Ru(0001) with a quarter monolayer of atomic oxygen adsorbed at hcp hollows in a (2×2) arrangement, surface Ru atom (bonded to O and 9 Ru, and to Hf of the adsorbate; 1.2 Å below the adsorbate-free surface's top heavy atom; one of 2 alike) beside the adsorbed product of the step Hf(NMe2)4 → Hf(NMe2)3* + NMe2*, coverage 0.99 per nm² by r2SCAN on r2SCAN+rVV10 geometries (remark: the product may have lower forms) → Ru Bader charge (ground state) -0.05 e, Bader charge of Ru with the core hole (hole charge included) -0.32 e, highest minus lowest initial-state Ru 3d5/2 core-level shift (CLS) among like atoms 0.17 eV